[r²SCAN+rVV10] CoCp2 adsorbed on a free monolayer of WS2, coverage 0.72 per nm², intact (remark: the gap nearly closes, so it's sensitive to the cell and method): shortest non-bonded adsorbate C to surface S distance = 3.32 Å, largest-magnitude change in Co-C bond length on adsorption (signed) = -0.033 Å, largest change in C-C bond length on adsorption = -0.011 Å